First-principles data

silanol-terminated SiO$_2$(101) in the α-cristobalite structure, α$_{OH}$ = 4.9 OH/nm² (single silanols only), reaction O-SiMe3* + WF6 → O-WF5* + SiMe3F (inhibitor's displacement; following O-H* + SiMe3(NMe2) → O-SiMe3* + HNMe2; the grafted Si is bonded to one O of the surface), lateral cell area of 1.63 nm² by r2SCAN+rVV10 → d(W–O) at the TS (bond formed) 2.10 Å, d(Si–F) at the TS (bond formed) 2.00 Å, R(Si-O) in the transition-state geometry, bond broken 2.06 Å, R(W-F) in the transition-state geometry, bond broken 2.01 Å, lower bound on the imaginary mode frequency at the first-order saddle point 129 cm-1